Relaxed structures from a DFT study of the C vacancy at the C core of the Frank partial of vacancy type in SiC (P63mc)

They can include metastable forms and reference structures, such as a clean host or a free molecule. Learned potentials proposed many of the starting structures, and made any amorphous part.

The defect in the dipole's cell (C359Si360, charge -1, net moment 1 μB), relaxed in r2SCAN:
719
Lattice="15.9459 -19.0004 0.0069 16.0182 19.0004 0.1043 0 0 12.3107" pbc="T T T"
C 15.939 -9.074 0.032
Si 19.475 -8.428 0.048
C 14.199 -6.492 0.037
C 21.255 -8.988 0.051
C 19.482 -6.542 0.062
Si 15.984 -5.929 0.053
Si 21.238 -5.858 0.067
C 16.031 -4.06 0.076
C 21.253 -3.995 0.081
Si 17.795 -3.435 0.085
Si 12.555 -3.344 0.06
Si 7.233 -2.564 0.139
C 17.867 -1.564 0.113
C 12.69 -1.517 0.099
Si 10.98 -0.878 0.119
Si 16.128 -0.935 0.114
Si 21.352 -0.905 0.12
C 16.108 0.929 0.139
Si 14.374 1.547 0.143
C 8.975 2.883 0.095
C 14.282 3.408 0.117
C 19.484 3.419 0.121
Si 10.725 3.75 0.11
Si 21.247 3.975 0.12
Si 16.024 4.054 0.115
C 10.687 5.609 0.088
Si 7.122 5.757 0.056
C 21.273 5.842 0.098
C 16.005 5.929 0.1
Si 12.456 6.377 0.093
Si 17.769 6.567 0.099
C 7.129 7.664 0.057
C 12.469 8.256 0.082
C 17.768 8.461 0.088
Si 10.662 8.689 0.075
Si 15.993 9.078 0.085
C 10.666 10.569 0.063
C 11.02 0.911 0.16
C 21.25 0.918 0.222
Si 9.197 1.022 0.188
Si 19.525 1.547 0.162
C 25.279 0.461 1.439
C 16.787 -16.751 1.507
C 18.62 -14.194 1.542
C 13.237 -14.04 1.524
Si 15.033 -13.49 1.535
C 9.733 -11.11 1.53
Si 13.288 -10.829 1.546
C 7.95 -8.408 1.516
Si 11.518 -8.161 1.541
C 11.526 -6.278 1.549
C 6.173 -5.713 1.51
Si 8.009 -5.365 1.504
C 8.08 -3.55 1.486
C 2.625 -2.904 1.497
Si 4.445 -2.301 1.502
C 4.42 -0.35 1.534
Si 0.786 0.324 1.472
Si 27.189 0.525 1.536
Si 2.667 2.882 1.51
Si 20.404 -13.501 1.554
C 15.046 -11.571 1.554
C 20.402 -11.575 1.574
Si 18.608 -10.989 1.569
C 18.599 -9.091 1.582
C 13.271 -8.936 1.557
C 23.927 -8.74 1.599
Si 16.831 -8.454 1.576
Si 22.12 -8.297 1.594
C 16.845 -6.566 1.592
C 22.12 -6.431 1.604
Si 18.611 -5.932 1.602
Si 13.343 -5.838 1.576
Si 23.868 -5.702 1.601
C 18.646 -4.062 1.621
C 13.4 -3.988 1.603
C 23.844 -3.886 1.6
Si 15.182 -3.419 1.617
Si 20.397 -3.399 1.625
Si 9.863 -3.087 1.582
Si 25.494 -2.963 1.599
C 29.114 -2.933 1.59
C 15.264 -1.555 1.647
Si 24.224 -1.086 1.562
C 7.437 -0.957 1.562
C 30.897 -0.306 1.578
C 6.319 2.339 1.562
C 27.371 2.518 1.591
Si 29.188 3.022 1.606
Si 8.024 3.317 1.62
Si 23.877 3.785 1.59
C 8.024 5.228 1.608
C 23.932 5.637 1.604
C 13.364 5.837 1.635
C 18.636 5.928 1.64
Si 25.753 5.99 1.62
Si 9.773 6.101 1.622
Si 15.121 6.533 1.636
Si 20.415 6.497 1.636
C 9.797 7.986 1.613
Si 7.983 8.384 1.598
C 15.122 8.421 1.625
C 20.417 8.382 1.625
Si 23.994 8.703 1.621
Si 13.329 8.942 1.62
Si 18.657 9.071 1.625
C 13.321 10.842 1.608
C 18.645 10.972 1.617
Si 11.513 11.305 1.602
Si 22.198 11.386 1.62
Si 16.861 11.631 1.612
C 11.499 13.219 1.595
C 16.846 13.553 1.604
Si 13.221 14.092 1.594
Si 18.642 14.171 1.606
Si 14.975 16.755 1.585
C 20.485 -1.542 1.654
C 10.017 -1.249 1.669
Si 13.533 -0.923 1.655
Si 18.727 -0.934 1.655
C 8.781 -0.229 1.683
C 13.53 0.92 1.681
C 18.675 0.928 1.694
Si 11.78 1.488 1.702
Si 16.944 1.56 1.676
C 11.661 3.31 1.655
C 16.886 3.437 1.655
C 22.09 3.352 1.662
Si 13.395 3.983 1.652
Si 18.637 4.05 1.657
Si 22.175 1.496 1.791
Si 6.15 0.365 1.947
Si 7.226 -2.619 2.845
Si 24.467 1.263 2.938
C 14.044 -16.694 3.039
Si 5.321 -4.964 3.04
C 5.361 -3.003 3.018
C 1.655 -0.326 3.028
Si 3.455 0.309 3.037
Si 15.871 -16.098 3.051
C 15.916 -14.172 3.072
Si 17.712 -13.55 3.085
Si 12.384 -13.305 3.065
C 17.719 -11.631 3.104
C 12.389 -11.392 3.082
Si 15.944 -10.969 3.097
Si 21.263 -10.872 3.123
Si 10.642 -10.587 3.072
C 15.938 -9.073 3.11
C 21.253 -8.987 3.129
C 10.612 -8.699 3.079
Si 14.181 -8.37 3.101
Si 19.473 -8.427 3.125
Si 24.801 -8.032 3.14
Si 8.859 -7.897 3.066
C 14.199 -6.491 3.116
C 19.482 -6.541 3.139
C 24.803 -6.164 3.14
C 8.858 -6.02 3.059
Si 15.983 -5.929 3.132
Si 21.238 -5.858 3.145
Si 10.675 -5.606 3.098
Si 26.523 -5.258 3.14
C 10.731 -3.744 3.13
Si 22.992 -3.308 3.139
C 26.494 -3.331 3.137
Si 28.16 -2.329 3.126
C 23.152 -1.417 3.123
C 28.071 -0.273 3.091
Si 29.958 0.352 3.119
C 3.56 2.254 3.06
Si 5.363 2.991 3.084
C 24.701 3.092 3.114
Si 26.542 3.315 3.136
C 5.363 4.921 3.1
Si 7.113 5.764 3.136
C 7.126 7.667 3.136
C 10.665 10.567 3.141
Si 14.176 11.553 3.146
C 14.148 13.492 3.136
C 19.534 13.502 3.146
Si 15.928 14.185 3.139
C 15.896 16.112 3.131
Si 17.71 16.747 3.133
C 16.03 -4.059 3.154
C 21.253 -3.996 3.159
Si 12.559 -3.352 3.151
Si 17.794 -3.435 3.163
C 17.863 -1.563 3.189
C 12.686 -1.524 3.203
Si 10.971 -0.902 3.223
Si 16.123 -0.936 3.19
Si 21.352 -0.905 3.197
C 10.951 0.887 3.241
C 16.1 0.929 3.211
Si 14.362 1.544 3.212
Si 19.526 1.546 3.239
C 8.946 2.826 3.161
C 14.281 3.405 3.19
C 19.485 3.419 3.198
Si 10.705 3.728 3.181
Si 21.248 3.975 3.198
Si 16.023 4.052 3.19
C 26.605 5.241 3.158
C 10.676 5.595 3.164
C 21.273 5.841 3.176
C 16.004 5.927 3.177
Si 23.074 6.314 3.151
Si 12.45 6.37 3.169
Si 17.768 6.566 3.177
C 23.076 8.19 3.16
C 12.466 8.251 3.16
C 17.767 8.46 3.166
Si 10.66 8.686 3.151
Si 21.321 8.939 3.165
Si 15.992 9.075 3.162
C 21.304 10.829 3.161
C 15.976 10.979 3.152
Si 19.541 11.579 3.155
Si 9.1 0.926 3.276
C 21.251 0.918 3.299
Si 6.095 0.415 4.357
C 8.01 -3.343 4.488
C 25.279 0.461 4.518
C 16.77 -16.75 4.595
C 18.61 -14.186 4.628
C 13.237 -14.041 4.603
Si 15.033 -13.49 4.615
Si 20.391 -13.484 4.648
C 15.046 -11.571 4.633
C 9.732 -11.109 4.609
Si 18.604 -10.985 4.65
Si 13.289 -10.829 4.625
C 13.272 -8.936 4.636
C 7.945 -8.412 4.6
Si 11.521 -8.162 4.625
C 11.531 -6.282 4.638
C 6.172 -5.689 4.58
Si 7.981 -5.255 4.555
C 2.622 -2.904 4.562
Si 4.445 -2.293 4.554
Si 24.224 -1.086 4.64
C 4.35 -0.341 4.563
Si 0.75 0.324 4.573
Si 27.189 0.524 4.616
C 6.275 2.389 4.629
Si 2.643 2.892 4.602
C 20.397 -11.565 4.66
C 18.597 -9.088 4.66
C 23.927 -8.739 4.677
Si 16.829 -8.453 4.654
Si 22.12 -8.297 4.673
C 16.844 -6.565 4.67
C 22.119 -6.431 4.682
Si 18.611 -5.931 4.68
Si 13.346 -5.839 4.659
Si 23.868 -5.703 4.679
C 18.645 -4.061 4.698
C 13.405 -3.99 4.689
C 23.844 -3.886 4.678
Si 15.185 -3.419 4.698
Si 20.397 -3.399 4.702
Si 9.828 -3.036 4.657
Si 25.495 -2.963 4.678
C 29.109 -2.936 4.67
C 15.27 -1.555 4.728
C 20.484 -1.542 4.73
Si 13.542 -0.921 4.737
Si 18.726 -0.934 4.731
C 30.878 -0.309 4.67
C 13.524 0.921 4.749
Si 16.944 1.56 4.748
C 27.371 2.517 4.671
Si 29.188 3.021 4.687
Si 8.011 3.308 4.685
C 11.659 3.308 4.719
C 16.886 3.437 4.73
C 22.09 3.352 4.74
Si 23.877 3.785 4.668
Si 13.395 3.982 4.722
Si 18.637 4.05 4.733
C 8.022 5.222 4.679
C 23.933 5.637 4.683
C 13.363 5.835 4.71
C 18.636 5.927 4.718
Si 25.754 5.991 4.698
Si 9.77 6.099 4.697
Si 15.121 6.532 4.712
Si 20.415 6.496 4.714
C 9.796 7.984 4.69
Si 7.982 8.385 4.675
C 15.121 8.42 4.703
C 20.416 8.381 4.706
Si 23.992 8.702 4.703
Si 13.329 8.941 4.697
Si 18.656 9.071 4.703
C 13.32 10.841 4.686
C 18.643 10.971 4.695
Si 11.512 11.304 4.679
Si 22.205 11.398 4.696
Si 16.86 11.63 4.689
C 11.497 13.218 4.673
C 16.843 13.552 4.679
Si 13.218 14.09 4.673
Si 18.639 14.171 4.679
Si 14.966 16.752 4.669
C 9.942 -1.201 4.794
C 18.675 0.927 4.768
Si 11.77 1.488 4.767
Si 22.175 1.496 4.869
C 8.715 -0.096 4.96
C 7.245 -0.559 5.496
Si 7.167 -2.5 5.949
Si 24.467 1.263 6.017
C 14.042 -16.694 6.124
Si 15.869 -16.098 6.139
Si 12.382 -13.303 6.144
Si 8.849 -7.863 6.133
C 8.837 -5.961 6.116
Si 5.317 -4.951 6.11
C 5.345 -3.001 6.082
C 1.679 -0.322 6.11
Si 3.496 0.315 6.101
C 3.562 2.255 6.138
C 15.914 -14.171 6.156
Si 17.709 -13.549 6.17
C 17.718 -11.63 6.186
C 12.387 -11.388 6.16
Si 15.943 -10.968 6.177
Si 21.263 -10.87 6.205
Si 10.637 -10.579 6.15
C 15.938 -9.073 6.189
C 21.253 -8.986 6.209
C 10.603 -8.687 6.157
Si 14.18 -8.369 6.181
Si 19.474 -8.426 6.204
Si 24.801 -8.032 6.218
C 14.199 -6.491 6.198
C 19.482 -6.541 6.217
C 24.803 -6.163 6.218
Si 15.984 -5.928 6.211
Si 21.238 -5.858 6.222
Si 10.666 -5.583 6.17
Si 26.523 -5.257 6.219
C 16.031 -4.059 6.234
C 21.253 -3.995 6.236
C 10.714 -3.718 6.199
Si 17.795 -3.435 6.241
Si 12.552 -3.342 6.226
Si 22.992 -3.307 6.216
C 26.494 -3.331 6.217
Si 28.161 -2.328 6.207
C 23.152 -1.416 6.2
C 28.071 -0.273 6.175
Si 29.957 0.352 6.208
C 8.971 2.864 6.232
Si 5.367 2.975 6.156
C 24.701 3.092 6.192
Si 26.542 3.315 6.215
C 5.364 4.917 6.183
C 26.604 5.242 6.236
C 10.684 5.604 6.238
Si 7.111 5.764 6.21
Si 23.074 6.315 6.23
Si 12.455 6.375 6.246
C 7.126 7.668 6.211
C 23.075 8.192 6.241
C 12.468 8.254 6.237
C 17.767 8.461 6.244
Si 10.661 8.687 6.228
Si 21.322 8.946 6.242
Si 15.992 9.077 6.24
C 10.665 10.568 6.218
C 21.306 10.839 6.236
C 15.976 10.98 6.23
Si 14.177 11.554 6.223
Si 19.541 11.582 6.231
C 14.15 13.494 6.214
C 19.533 13.505 6.219
Si 15.931 14.187 6.216
C 15.904 16.114 6.208
Si 17.722 16.751 6.21
C 17.867 -1.564 6.267
C 12.688 -1.515 6.279
Si 10.978 -0.877 6.305
Si 16.128 -0.935 6.267
Si 21.352 -0.905 6.274
C 11.015 0.913 6.343
C 16.105 0.929 6.282
Si 14.371 1.547 6.279
Si 19.525 1.547 6.315
C 14.284 3.408 6.262
C 19.484 3.419 6.275
Si 10.723 3.743 6.252
Si 21.247 3.975 6.275
Si 16.025 4.054 6.265
C 21.273 5.841 6.254
C 16.006 5.928 6.253
Si 17.769 6.567 6.254
C 21.25 0.918 6.376
Si 9.193 1.011 6.41
Si 6.322 0.263 7.353
Si 7.972 -5.22 7.633
C 8 -3.309 7.571
C 2.639 -2.9 7.64
Si 4.466 -2.303 7.622
C 4.49 -0.349 7.568
C 25.278 0.461 7.597
C 6.343 2.317 7.648
C 16.785 -16.751 7.679
C 18.618 -14.192 7.71
C 13.235 -14.039 7.682
Si 15.031 -13.488 7.695
Si 20.4 -13.494 7.729
C 15.044 -11.569 7.712
C 20.4 -11.57 7.741
C 9.731 -11.105 7.686
Si 18.606 -10.986 7.729
Si 13.286 -10.825 7.703
C 18.599 -9.089 7.738
C 13.267 -8.933 7.713
Si 16.831 -8.453 7.732
C 7.947 -8.39 7.673
Si 11.514 -8.152 7.701
C 16.847 -6.566 7.747
C 11.518 -6.268 7.713
Si 13.34 -5.835 7.736
C 6.169 -5.675 7.655
Si 9.821 -3.011 7.732
C 29.117 -2.933 7.749
Si 24.223 -1.085 7.718
Si 0.794 0.324 7.659
Si 27.188 0.525 7.696
C 27.37 2.518 7.75
Si 2.662 2.883 7.684
Si 8.037 3.332 7.749
Si 23.877 3.785 7.745
Si 14.98 16.756 7.75
C 23.927 -8.739 7.755
Si 22.12 -8.296 7.751
C 22.12 -6.431 7.76
Si 18.612 -5.932 7.758
Si 23.868 -5.702 7.757
C 18.647 -4.061 7.776
C 13.396 -3.985 7.765
C 23.844 -3.885 7.756
Si 15.182 -3.418 7.776
Si 20.398 -3.398 7.78
Si 25.494 -2.963 7.756
C 15.274 -1.555 7.806
C 20.486 -1.542 7.808
Si 13.548 -0.917 7.815
Si 18.729 -0.934 7.809
C 30.902 -0.306 7.754
C 13.566 0.925 7.827
C 18.675 0.928 7.845
Si 11.836 1.512 7.846
Si 16.944 1.561 7.825
Si 29.186 3.023 7.767
C 11.678 3.327 7.794
C 16.885 3.438 7.808
C 22.089 3.353 7.817
Si 13.409 3.993 7.799
Si 18.636 4.05 7.811
C 8.026 5.236 7.752
C 23.933 5.637 7.76
C 13.371 5.844 7.787
C 18.637 5.929 7.795
Si 25.753 5.993 7.776
Si 9.778 6.107 7.772
Si 15.126 6.537 7.79
Si 20.415 6.499 7.791
C 9.798 7.989 7.767
Si 7.983 8.385 7.752
C 15.124 8.424 7.78
C 20.416 8.385 7.782
Si 23.994 8.714 7.778
Si 13.331 8.945 7.774
Si 18.657 9.074 7.781
C 13.322 10.844 7.764
C 18.645 10.975 7.772
Si 11.513 11.306 7.757
Si 22.205 11.411 7.772
Si 16.862 11.633 7.767
C 11.5 13.22 7.752
C 16.848 13.556 7.757
Si 13.222 14.093 7.751
Si 18.646 14.174 7.757
C 9.966 -1.177 7.867
Si 22.174 1.496 7.946
C 8.777 -0.068 8.068
C 7.329 -0.55 8.659
Si 7.191 -2.498 9.08
Si 24.465 1.263 9.095
C 14.046 -16.692 9.2
Si 15.876 -16.097 9.215
C 15.916 -14.171 9.232
Si 17.713 -13.552 9.247
Si 12.38 -13.301 9.221
C 12.384 -11.386 9.238
Si 10.635 -10.576 9.227
C 10.599 -8.681 9.233
Si 8.844 -7.847 9.213
C 8.825 -5.933 9.202
Si 10.658 -5.568 9.249
Si 5.324 -4.945 9.192
C 5.365 -3 9.165
C 1.774 -0.322 9.189
Si 3.66 0.307 9.178
C 3.616 2.24 9.213
Si 5.425 2.918 9.213
C 17.719 -11.633 9.263
Si 15.943 -10.968 9.254
Si 21.266 -10.872 9.282
C 15.938 -9.073 9.265
C 21.255 -8.987 9.287
Si 14.181 -8.369 9.256
Si 19.475 -8.427 9.281
Si 24.801 -8.031 9.296
C 14.2 -6.491 9.27
C 19.483 -6.541 9.295
C 24.803 -6.163 9.295
Si 15.985 -5.929 9.287
Si 21.238 -5.857 9.3
Si 26.524 -5.256 9.297
C 16.033 -4.06 9.309
C 21.253 -3.995 9.314
C 10.7 -3.7 9.279
Si 17.796 -3.435 9.318
Si 12.546 -3.336 9.304
Si 22.992 -3.307 9.294
C 26.495 -3.33 9.294
Si 28.164 -2.326 9.284
C 17.871 -1.564 9.344
C 23.152 -1.416 9.278
Si 16.133 -0.935 9.345
C 28.075 -0.271 9.251
Si 29.966 0.354 9.283
C 9.008 2.914 9.298
C 24.7 3.092 9.27
Si 26.541 3.316 9.293
C 14.284 3.411 9.345
Si 10.748 3.767 9.329
Si 16.026 4.055 9.345
C 5.391 4.883 9.251
C 26.603 5.243 9.313
C 10.695 5.62 9.316
Si 7.121 5.763 9.287
C 21.273 5.842 9.331
C 16.007 5.93 9.332
Si 23.073 6.316 9.305
Si 12.462 6.383 9.323
Si 17.77 6.568 9.332
C 7.128 7.667 9.289
C 23.075 8.194 9.312
C 12.471 8.259 9.315
C 17.768 8.462 9.321
Si 10.663 8.69 9.306
Si 21.322 8.949 9.318
Si 15.994 9.079 9.318
C 10.666 10.569 9.296
C 21.308 10.844 9.313
C 15.978 10.984 9.308
Si 14.179 11.557 9.302
Si 19.544 11.586 9.31
C 14.156 13.498 9.292
C 19.539 13.509 9.299
Si 15.94 14.192 9.295
C 15.925 16.122 9.289
Si 17.76 16.755 9.294
C 12.692 -1.511 9.358
Si 10.986 -0.86 9.377
Si 21.352 -0.905 9.352
C 11.088 0.929 9.403
C 16.113 0.93 9.365
Si 9.3 1.097 9.449
Si 19.524 1.547 9.394
Si 14.382 1.551 9.367
C 19.483 3.419 9.353
Si 21.247 3.975 9.353
C 21.248 0.918 9.454
Si 6.758 0.308 10.421
C 16.799 -16.751 10.747
C 7.944 -8.402 10.744
C 6.169 -5.672 10.741
Si 7.967 -5.205 10.745
C 7.975 -3.252 10.739
C 2.674 -2.891 10.729
Si 4.533 -2.301 10.729
C 4.676 -0.366 10.708
Si 0.821 0.324 10.72
C 25.278 0.461 10.673
C 6.424 2.312 10.731
C 18.626 -14.199 10.781
C 13.235 -14.038 10.757
Si 15.031 -13.488 10.77
Si 20.413 -13.513 10.798
C 15.044 -11.569 10.788
C 20.405 -11.582 10.813
C 9.731 -11.107 10.762
Si 18.61 -10.991 10.804
Si 13.287 -10.826 10.779
C 18.601 -9.092 10.815
C 13.269 -8.934 10.789
C 23.927 -8.74 10.833
Si 16.832 -8.455 10.809
Si 22.121 -8.296 10.828
Si 11.518 -8.156 10.773
C 16.846 -6.566 10.824
C 22.12 -6.431 10.838
C 11.526 -6.275 10.779
Si 18.612 -5.932 10.835
Si 13.344 -5.837 10.808
Si 23.868 -5.702 10.834
C 13.403 -3.988 10.834
C 23.844 -3.885 10.834
Si 15.186 -3.419 10.849
Si 9.801 -2.985 10.815
Si 25.494 -2.962 10.833
C 29.12 -2.931 10.825
Si 24.223 -1.085 10.796
C 30.916 -0.304 10.82
Si 27.189 0.526 10.771
C 27.37 2.519 10.826
Si 2.682 2.876 10.751
Si 29.187 3.024 10.841
Si 8.069 3.347 10.836
Si 23.876 3.786 10.823
C 8.04 5.244 10.833
C 23.932 5.638 10.837
C 9.801 7.991 10.846
Si 7.985 8.384 10.831
C 13.322 10.845 10.842
C 18.646 10.975 10.85
Si 11.514 11.306 10.835
Si 16.865 11.636 10.845
C 11.501 13.22 10.829
C 16.856 13.561 10.836
Si 13.224 14.094 10.828
Si 18.659 14.18 10.84
Si 14.986 16.759 10.822
C 18.646 -4.061 10.854
Si 20.397 -3.398 10.858
C 15.281 -1.555 10.88
C 20.485 -1.542 10.887
C 9.898 -1.128 10.905
Si 13.559 -0.915 10.888
Si 18.728 -0.934 10.888
C 13.569 0.927 10.915
C 18.675 0.928 10.926
Si 11.835 1.511 10.941
Si 16.944 1.56 10.909
C 11.671 3.327 10.886
C 16.885 3.438 10.888
C 22.089 3.353 10.895
Si 13.405 3.992 10.884
Si 18.636 4.05 10.89
C 13.37 5.844 10.867
C 18.637 5.928 10.873
Si 25.752 5.993 10.852
Si 9.784 6.111 10.853
Si 15.125 6.537 10.869
Si 20.415 6.498 10.868
C 15.124 8.424 10.858
C 20.417 8.383 10.857
Si 23.992 8.708 10.851
Si 13.331 8.946 10.853
Si 18.657 9.074 10.858
Si 22.207 11.41 10.852
C 8.702 0.091 10.977
Si 22.173 1.496 11.024
C 1.762 -0.322 12.247
Si 24.466 1.263 12.171
C 14.047 -16.692 12.272
Si 15.877 -16.098 12.283
C 15.917 -14.171 12.305
Si 17.714 -13.553 12.317
Si 12.382 -13.304 12.298
C 17.719 -11.634 12.336
C 12.387 -11.39 12.315
Si 15.944 -10.969 12.33
Si 10.639 -10.584 12.304
C 10.608 -8.695 12.308
Si 14.181 -8.369 12.333
Si 8.856 -7.884 12.278
C 8.85 -5.999 12.26
Si 10.669 -5.591 12.311
Si 5.329 -4.955 12.288
C 10.72 -3.724 12.331
C 5.376 -3.002 12.301
C 28.075 -0.271 12.323
Si 3.647 0.307 12.251
Si 29.966 0.354 12.35
C 3.616 2.238 12.281
Si 5.433 2.896 12.295
C 24.7 3.092 12.347
C 5.394 4.873 12.324
Si 21.267 -10.874 12.355
Si 24.801 -8.032 12.373
C 24.803 -6.163 12.373
Si 26.524 -5.256 12.373
Si 22.992 -3.307 12.372
C 26.495 -3.33 12.37
Si 28.164 -2.327 12.358
C 23.152 -1.416 12.356
Si 26.541 3.316 12.369
C 26.604 5.242 12.39
Si 23.074 6.315 12.383
C 23.076 8.192 12.39
Si 21.322 8.943 12.394
C 21.306 10.834 12.388
C 15.978 10.982 12.384
Si 14.179 11.556 12.379
Si 19.544 11.583 12.388
C 14.155 13.497 12.369
C 19.54 13.506 12.383
Si 15.938 14.191 12.372
C 15.919 16.12 12.362
Si 17.75 16.755 12.362
